Computed values

According to r2SCAN meta-GGA, ScTaFeCo (#216) has a plasma frequency ω_p of 4.17 eV, an RMS Fermi velocity of 4.79 ×10⁵ m/s, a resistivity–mean free path product (ρλ) of 13.9 ×10⁻¹⁶ Ω m² and a spin polarization of the current of 70 %.
According to r2SCAN meta-GGA, Hf3Zr3MnBi2 (P-62m) has a plasma frequency ω_p of 2.03 eV, an RMS Fermi velocity of 2.82 ×10⁵ m/s, a resistivity–mean free path product (ρλ) of 35.5 ×10⁻¹⁶ Ω m², a lowest free-carrier plasma energy of 0.94 eV, a maximum plasma energy ħω_p of 3.26 eV and a figure of merit ρλ along the optimal transport axis of 14.1 ×10⁻¹⁶ Ω m².
At the r2SCAN meta-GGA level, Lu5Sn3O (#193) shows a plasma frequency ω_p of 1.91 eV, an RMS Fermi velocity of 3.22 ×10⁵ m/s, a resistivity–mean free path product (ρλ) of 45.3 ×10⁻¹⁶ Ω m², a lowest free-carrier plasma energy of 1.76 eV, a maximum plasma energy ħω_p of 2.18 eV and a figure of merit ρλ along the optimal transport axis of 31.9 ×10⁻¹⁶ Ω m².
At the r2SCAN meta-GGA level, VMoGaC (#186) shows a plasma frequency ω_p of 3.90 eV, an RMS Fermi velocity of 4.23 ×10⁵ m/s, a resistivity–mean free path product (ρλ) of 14.3 ×10⁻¹⁶ Ω m², a lowest free-carrier plasma energy of 1.63 eV, a maximum plasma energy ħω_p of 4.64 eV and a figure of merit ρλ along the optimal transport axis of 10.3 ×10⁻¹⁶ Ω m².
At the r2SCAN meta-GGA level, SrCaZn2Sn2 (P-3m1) shows a plasma frequency ω_p of 1.39 eV, an RMS Fermi velocity of 4.36 ×10⁵ m/s, a resistivity–mean free path product (ρλ) of 134 ×10⁻¹⁶ Ω m², a lowest free-carrier plasma energy of 0.67 eV, a maximum plasma energy ħω_p of 1.64 eV and a figure of merit ρλ along the optimal transport axis of 102 ×10⁻¹⁶ Ω m².
According to r2SCAN meta-GGA, LiMn3S6 (#12) has a plasma frequency ω_p of 0.25 eV, an RMS Fermi velocity of 1.42 ×10⁵ m/s, a lowest free-carrier plasma energy of 0.22 eV, a maximum plasma energy ħω_p of 0.30 eV, a figure of merit ρλ along the optimal transport axis of 877 ×10⁻¹⁶ Ω m² and a spin polarization of the current of 100 %.
According to r²SCAN+rVV10, Y3Se4 (#12) has a plasma frequency ω_p of 3.22 eV, an RMS Fermi velocity of 6.24 ×10⁵ m/s, a resistivity–mean free path product (ρλ) of 30.4 ×10⁻¹⁶ Ω m², a lowest free-carrier plasma energy of 2.79 eV, a maximum plasma energy ħω_p of 3.77 eV and a figure of merit ρλ along the optimal transport axis of 22.3 ×10⁻¹⁶ Ω m².
According to r2SCAN meta-GGA, Tb3WB7 (#63) has a plasma frequency ω_p of 1.44 eV, an RMS Fermi velocity of 2.87 ×10⁵ m/s, a resistivity–mean free path product (ρλ) of 76.9 ×10⁻¹⁶ Ω m², a lowest free-carrier plasma energy of 1.30 eV, a maximum plasma energy ħω_p of 1.64 eV and a figure of merit ρλ along the optimal transport axis of 65.0 ×10⁻¹⁶ Ω m².
According to r²SCAN+rVV10, La2BiSe (#166) has a plasma frequency ω_p of 3.39 eV, an RMS Fermi velocity of 5.34 ×10⁵ m/s, a resistivity–mean free path product (ρλ) of 23.7 ×10⁻¹⁶ Ω m², a lowest free-carrier plasma energy of 3.32 eV, a maximum plasma energy ħω_p of 3.52 eV and a figure of merit ρλ along the optimal transport axis of 21.5 ×10⁻¹⁶ Ω m².
At the r2SCAN meta-GGA level, AgIn3Sn2 (Cmmm) shows a plasma frequency ω_p of 7.49 eV, an RMS Fermi velocity of 11.7 ×10⁵ m/s, a resistivity–mean free path product (ρλ) of 10.9 ×10⁻¹⁶ Ω m², a lowest free-carrier plasma energy of 5.68 eV, a maximum plasma energy ħω_p of 8.33 eV and a figure of merit ρλ along the optimal transport axis of 9.27 ×10⁻¹⁶ Ω m².
At the r2SCAN meta-GGA level, ScTiB4 (#191) shows a plasma frequency ω_p of 5.33 eV, an RMS Fermi velocity of 6.44 ×10⁵ m/s, a resistivity–mean free path product (ρλ) of 11.3 ×10⁻¹⁶ Ω m², a lowest free-carrier plasma energy of 5.15 eV, a maximum plasma energy ħω_p of 5.42 eV and a figure of merit ρλ along the optimal transport axis of 10.9 ×10⁻¹⁶ Ω m².
According to r2SCAN meta-GGA, Ta2V3Ga (#166) has a plasma frequency ω_p of 3.80 eV, an RMS Fermi velocity of 2.90 ×10⁵ m/s, a resistivity–mean free path product (ρλ) of 10.4 ×10⁻¹⁶ Ω m², a lowest free-carrier plasma energy of 3.71 eV, a maximum plasma energy ħω_p of 3.85 eV and a figure of merit ρλ along the optimal transport axis of 9.92 ×10⁻¹⁶ Ω m².
According to r2SCAN meta-GGA, CaLaPd2Cu2 (P-3m1) has a plasma frequency ω_p of 4.06 eV, an RMS Fermi velocity of 6.63 ×10⁵ m/s, a resistivity–mean free path product (ρλ) of 20.9 ×10⁻¹⁶ Ω m², a lowest free-carrier plasma energy of 3.48 eV, a maximum plasma energy ħω_p of 4.32 eV and a figure of merit ρλ along the optimal transport axis of 18.1 ×10⁻¹⁶ Ω m².
According to r2SCAN meta-GGA, CaHg2 (P6/mmm) has a plasma frequency ω_p of 5.20 eV, an RMS Fermi velocity of 7.86 ×10⁵ m/s, a resistivity–mean free path product (ρλ) of 15.9 ×10⁻¹⁶ Ω m², a lowest free-carrier plasma energy of 4.77 eV, a maximum plasma energy ħω_p of 5.96 eV and a figure of merit ρλ along the optimal transport axis of 13.9 ×10⁻¹⁶ Ω m².
According to r2SCAN meta-GGA, Ca2Ge3 (#63) has a plasma frequency ω_p of 3.48 eV, an RMS Fermi velocity of 5.74 ×10⁵ m/s, a resistivity–mean free path product (ρλ) of 25.4 ×10⁻¹⁶ Ω m², a lowest free-carrier plasma energy of 2.55 eV, a maximum plasma energy ħω_p of 4.14 eV and a figure of merit ρλ along the optimal transport axis of 18.8 ×10⁻¹⁶ Ω m².
According to r²SCAN+U+rVV10, Cs3Cu2MnBr8 (#164) has a plasma frequency ω_p of 0.59 eV, an RMS Fermi velocity of 1.19 ×10⁵ m/s, a resistivity–mean free path product (ρλ) of 181 ×10⁻¹⁶ Ω m², a lowest free-carrier plasma energy of 0.06 eV, a maximum plasma energy ħω_p of 0.73 eV and a figure of merit ρλ along the optimal transport axis of 122 ×10⁻¹⁶ Ω m².
At the r2SCAN meta-GGA level, ScHfIn2 (P4/mmm) shows a plasma frequency ω_p of 4.14 eV, an RMS Fermi velocity of 5.24 ×10⁵ m/s, a resistivity–mean free path product (ρλ) of 16.0 ×10⁻¹⁶ Ω m², a lowest free-carrier plasma energy of 2.41 eV, a maximum plasma energy ħω_p of 4.78 eV and a figure of merit ρλ along the optimal transport axis of 12.3 ×10⁻¹⁶ Ω m².
According to r2SCAN meta-GGA, MoFe4Al3 (P4/mmm) has a plasma frequency ω_p of 2.59 eV, an RMS Fermi velocity of 2.41 ×10⁵ m/s, a resistivity–mean free path product (ρλ) of 19.6 ×10⁻¹⁶ Ω m², a lowest free-carrier plasma energy of 2.20 eV, a maximum plasma energy ħω_p of 2.77 eV and a figure of merit ρλ along the optimal transport axis of 18.1 ×10⁻¹⁶ Ω m².
According to r2SCAN meta-GGA, Mg3Pd2Ga9 (Immm) has a plasma frequency ω_p of 5.01 eV, an RMS Fermi velocity of 8.61 ×10⁵ m/s, a resistivity–mean free path product (ρλ) of 17.4 ×10⁻¹⁶ Ω m², a lowest free-carrier plasma energy of 4.51 eV, a maximum plasma energy ħω_p of 5.62 eV and a figure of merit ρλ along the optimal transport axis of 14.4 ×10⁻¹⁶ Ω m².
At the r2SCAN meta-GGA level, LiAg2ZnCl6 (#1) shows a plasma frequency ω_p of 1.62 eV, an RMS Fermi velocity of 2.73 ×10⁵ m/s, a resistivity–mean free path product (ρλ) of 52.4 ×10⁻¹⁶ Ω m², a lowest free-carrier plasma energy of 0.25 eV, a maximum plasma energy ħω_p of 2.07 eV and a figure of merit ρλ along the optimal transport axis of 33.3 ×10⁻¹⁶ Ω m².
At the r²SCAN+rVV10 level, Rb3Ag4Br9 (#166) shows a plasma frequency ω_p of 1.48 eV, an RMS Fermi velocity of 3.35 ×10⁵ m/s, a resistivity–mean free path product (ρλ) of 76.7 ×10⁻¹⁶ Ω m², a lowest free-carrier plasma energy of 0.65 eV, a maximum plasma energy ħω_p of 1.76 eV and a figure of merit ρλ along the optimal transport axis of 54.9 ×10⁻¹⁶ Ω m².
According to r2SCAN meta-GGA, V3PdAg (#107) has a plasma frequency ω_p of 2.98 eV, an RMS Fermi velocity of 2.48 ×10⁵ m/s, a resistivity–mean free path product (ρλ) of 14.8 ×10⁻¹⁶ Ω m², a lowest free-carrier plasma energy of 2.10 eV, a maximum plasma energy ħω_p of 3.33 eV and a figure of merit ρλ along the optimal transport axis of 12.0 ×10⁻¹⁶ Ω m².
At the r2SCAN meta-GGA level, Ba8InAl2 (#71) shows a plasma frequency ω_p of 1.48 eV, an RMS Fermi velocity of 2.80 ×10⁵ m/s, a resistivity–mean free path product (ρλ) of 67.8 ×10⁻¹⁶ Ω m², a lowest free-carrier plasma energy of 1.24 eV, a maximum plasma energy ħω_p of 1.79 eV and a figure of merit ρλ along the optimal transport axis of 50.3 ×10⁻¹⁶ Ω m².
According to r2SCAN meta-GGA, LaRh6SiSb3 (#187) has a plasma frequency ω_p of 3.30 eV, an RMS Fermi velocity of 3.56 ×10⁵ m/s, a resistivity–mean free path product (ρλ) of 17.8 ×10⁻¹⁶ Ω m², a lowest free-carrier plasma energy of 3.20 eV, a maximum plasma energy ħω_p of 3.35 eV and a figure of merit ρλ along the optimal transport axis of 17.3 ×10⁻¹⁶ Ω m².
According to r2SCAN meta-GGA, RhV2Se4 (#12) has a plasma frequency ω_p of 1.58 eV, an RMS Fermi velocity of 2.03 ×10⁵ m/s, a resistivity–mean free path product (ρλ) of 42.8 ×10⁻¹⁶ Ω m², a lowest free-carrier plasma energy of 1.41 eV, a maximum plasma energy ħω_p of 1.69 eV and a figure of merit ρλ along the optimal transport axis of 38.6 ×10⁻¹⁶ Ω m².
According to r2SCAN meta-GGA, Hf3IrPd2Al3 (#189) has a plasma frequency ω_p of 3.72 eV, an RMS Fermi velocity of 4.27 ×10⁵ m/s, a resistivity–mean free path product (ρλ) of 15.9 ×10⁻¹⁶ Ω m², a lowest free-carrier plasma energy of 2.25 eV, a maximum plasma energy ħω_p of 5.60 eV and a figure of merit ρλ along the optimal transport axis of 7.13 ×10⁻¹⁶ Ω m².
According to r2SCAN meta-GGA, Sc4Mn2Zn3C3 (#15) has a plasma frequency ω_p of 2.13 eV, an RMS Fermi velocity of 3.11 ×10⁵ m/s, a resistivity–mean free path product (ρλ) of 40.3 ×10⁻¹⁶ Ω m², a lowest free-carrier plasma energy of 0.55 eV, a maximum plasma energy ħω_p of 2.63 eV and a figure of merit ρλ along the optimal transport axis of 27.1 ×10⁻¹⁶ Ω m².
At the r2SCAN meta-GGA level, Ba3Pd4In4 (#71) shows a plasma frequency ω_p of 3.33 eV, an RMS Fermi velocity of 5.30 ×10⁵ m/s, a resistivity–mean free path product (ρλ) of 24.6 ×10⁻¹⁶ Ω m², a lowest free-carrier plasma energy of 2.79 eV, a maximum plasma energy ħω_p of 3.92 eV and a figure of merit ρλ along the optimal transport axis of 16.9 ×10⁻¹⁶ Ω m².
At the r2SCAN meta-GGA level, MgZr6O12 (R-3) shows a plasma frequency ω_p of 0.88 eV, an RMS Fermi velocity of 1.43 ×10⁵ m/s, a resistivity–mean free path product (ρλ) of 93.3 ×10⁻¹⁶ Ω m², a lowest free-carrier plasma energy of 0.79 eV, a maximum plasma energy ħω_p of 0.92 eV and a figure of merit ρλ along the optimal transport axis of 86.6 ×10⁻¹⁶ Ω m².
At the r²SCAN+rVV10 level, Rb12KO7 (R-3) shows a plasma frequency ω_p of 0.51 eV, an RMS Fermi velocity of 0.71 ×10⁵ m/s, a resistivity–mean free path product (ρλ) of 142 ×10⁻¹⁶ Ω m², a lowest free-carrier plasma energy of 0.25 eV, a maximum plasma energy ħω_p of 0.81 eV and a figure of merit ρλ along the optimal transport axis of 61.1 ×10⁻¹⁶ Ω m².
At the r2SCAN meta-GGA level, Pt2Al (#51) shows a plasma frequency ω_p of 1.91 eV, an RMS Fermi velocity of 3.46 ×10⁵ m/s, a resistivity–mean free path product (ρλ) of 50.2 ×10⁻¹⁶ Ω m², a lowest free-carrier plasma energy of 1.67 eV, a maximum plasma energy ħω_p of 2.10 eV and a figure of merit ρλ along the optimal transport axis of 40.6 ×10⁻¹⁶ Ω m².
At the r2SCAN meta-GGA level, Ti3WCo2 (#123) shows a plasma frequency ω_p of 4.58 eV, an RMS Fermi velocity of 4.03 ×10⁵ m/s, a resistivity–mean free path product (ρλ) of 9.92 ×10⁻¹⁶ Ω m², a lowest free-carrier plasma energy of 3.59 eV, a maximum plasma energy ħω_p of 5.00 eV and a figure of merit ρλ along the optimal transport axis of 8.46 ×10⁻¹⁶ Ω m².